DFT results

Formula, Symmetry, Case, Functional, Remark, Result
monoclinic C3SiV6, P2_1/m, "neutral missing vanadium atom (Va_V) (site 3 of 6), 40-atom host supercell, chemical potentials taken from the elemental phases", PET-MAD-S 1.6 (machine-learned potential), -, formation energy 2.68 eV
Co2Ga2Sn, P-3m1, "(0001) surface, 14.6 Å film", mBEEF, doubtful: it includes the strain energy of another functional's geometry, surface formation energy 1.62 J/m^2
B2 CoGa, Pm-3m, "Rh substituting for Ga, 1 in 16", LDA, doubtful: it includes the strain energy of another functional's geometry, substitution energy 1.27 eV
trigonal GeSb3ScTe7, P3m1, -, r²SCAN+rVV10, -, a-axis length 4.234 Å; c 24.10 Å
orthorhombic ordered Hf0.5Ti0.5VO4(010) surface, Cmmm, 9.9 Å thick film, MACE-MPA-0 (machine-learned potential), -, surface formation energy 0.56 J/m^2
trigonal SSb2Y3(10-10) surface, P-3m1, 10.8 Å thick film, PBEsol, -, density of states within about 0.2 eV of the Fermi energy 0.608 states/eV per atom
monoclinic NaO8P3, C2/m, -, r2SCAN, -, V/N 10.9 A^3/atom
cubic CaLa2O4, Fd-3m, "neutral missing La atom (v_La), cell size N_atoms = 28", r²SCAN50, -, computed energy gap between occupied and unoccupied states 3.042 eV; total magnetic moment per cell 3 Bohr magnetons; largest on-site spin moment 0.879 Bohr magnetons
tetragonal AuPdZr4, P4/mmm, -, HSE06, -, density of states within about 0.2 eV of the Fermi energy 0.455 states/eV per atom
orthorhombic MgPd6Zn5(010) surface, Cmmm, 6.1 Å thick film, r2SCAN, -, surface formation energy 1.47 J/m^2
Mg2Cd3Se3Te2, R3m, "(11-20) surface, 8.8 Å film", r²SCAN+rVV10, -, computed minimum direct energy gap 2.068 eV
triclinic BrINbSe2, P-1, -, GW (G0W0 from r²SCAN), -, computed maximum gap around the Fermi energy 1.864 eV; computed energy gap between occupied and unoccupied states 1.864 eV
rock salt NZr(001) surface, -, 20.5 Å thick film, PBEsol, -, density of states within about 0.2 eV of the Fermi energy 0.346 states/eV per atom
orthorhombic Be4Fe3RuSi4, Imm2, -, r2SCAN, -, enthalpy of formation -0.32 eV/atom
Pt5Ag3, C2/m, "Li substituting for Ag (site 1 of 2), 1 in 9", r2SCAN, -, density of states within about 0.4 eV of the Fermi energy 0.830 states/eV per atom
tetragonal Al4NiPt3, P4/mmm, "neutral missing Pt atom (v_Pt) (14-fold site), cell size N_atoms = 32", r²SCAN-L, -, density of states within about 0.4 eV of the Fermi energy 0.358 states/eV per atom
orthorhombic ordered Zn0.2Hg0.8S0.4Se0.6, F222, -, PBEsol, doubtful: it relaxed to a cell whose proportions differ from the given one's by over 8%, V/N 26.1 A^3/atom
orthorhombic Al6Fe, Cmcm, "Fe-site Sb (Sb_Fe), 1 out of 4", r²SCAN-L, doubtful: it includes the strain energy of another functional's geometry, substitution energy 4.23 eV
orthorhombic Rh3Ti, Pmmn, -, PBEsol, -, density of states within about 0.4 eV of the Fermi energy 1.000 states/eV per atom
Ca2Rh3P, R-3m, "neutral Rh vacancy, 24-atom cell, from the pure elements", vdW-DF-C09, doubtful: it includes the strain energy of another functional's geometry, formation energy 1.51 eV
tetragonal ordered Hf0.75Ti0.25N, P4/mmm, "neutral missing Hf atom (v_Hf) (site 2 of 2), 32-atom host supercell, chemical potentials taken from the elemental phases", PBEsol, -, formation energy 2.62 eV
trigonal BSe, P-3m1, "2D sheet, 2 ML", r²SCAN+D4, -, electron effective mass m* 0.34 m_0
rhombohedral Co2Mo2Ni3Si8, R3m, "Si-site As (As_Si) (site 6 of 8), 1 out of 24", optB88-vdW, -, density of states within about 0.4 eV of the Fermi energy 0.465 states/eV per atom
trigonal ordered Ta0.5Nb0.5WCo6, P3m1, "neutral missing W atom (v_W) (site 1 of 2), cell size N_atoms = 48", PBEsol, -, density of states within about 0.4 eV of the Fermi energy 1.084 states/eV per atom; spin polarization ratio near the Fermi energy -10.99 %; total magnetic moment per cell 11.1 Bohr magnetons; largest on-site spin moment 0.992 Bohr magnetons
rhombohedral CoF6Li2Mg, R3, "neutral missing F atom (v_F) (site 1 of 2), 40-atom host supercell, chemical potentials taken from the elemental phases", HSE06, doubtful: it includes the strain energy of another functional's geometry, formation energy 6.55 eV
BaAuCu, P-6m2, "Pt substituting for Au, 1 in 8", PBEsol, doubtful, density of states within about 0.4 eV of the Fermi energy 0.387 states/eV per atom
monoclinic ordered Sn0.4Ge0.6S0.4Se0.6(010) surface, Cm, 4.0 Å thick film, PBEsol, -, electron affinity 3.81 eV
In3GaAl4Sb8, Pm, -, PBEsol, -, V/N 31.1 A^3/atom
tetragonal BrF4K, I4/mcm, "F-site O (O_F), 1 out of 16", SCAN0, -, computed energy gap between occupied and unoccupied states 3.821 eV; total magnetic moment per cell 1 Bohr magnetons; largest on-site spin moment 0.542 Bohr magnetons
Pd6AlSn2, P-62m, "(10-10) surface, 6.1 Å film", r2SCAN, -, surface formation energy 1.28 J/m^2
tetragonal BaIn2Ir4Sn4, I-42m, "Sn-site Ga (Ga_Sn), 1 out of 12", HSE06, doubtful: it includes the strain energy of another functional's geometry, substitution energy 0.51 eV
monoclinic Ag7Sn3, C2/m, -, r2SCAN, -, a-axis length 15.59 Å; b 4.193 Å; c 6.068 Å; mass density 9.501 g/cm^3; nearest-neighbor distance averaged over all atoms 2.959 Å; lattice angle β of the conventional cell 101.7 °